Simulation summary

r2SCAN molecular dynamics run on Si(100)-(2×1) with F-saturated dimers (1 F on each dimer Si), one impact of a neutral 25 eV Xe atom, incident at 0° to the surface normal, trajectory 1.31 Å and 0.63 Å from two Si atoms at depths of 2.5 Å and 3.9 Å below the top respectively, 0 K slab (remark: one trajectory, not a mean) finished: maximum depth d_max of Xe below the topmost host atom (negative above it) = 3.51 Å, closest approach d_min of the incident particle to any F atom = 2.38 Å, closest approach d_min of the incident particle to any Si atom = 2.26 Å, max. recoil KE of any Si slab atom = 1.48 eV, max. recoil KE of any F slab atom = 1.10 eV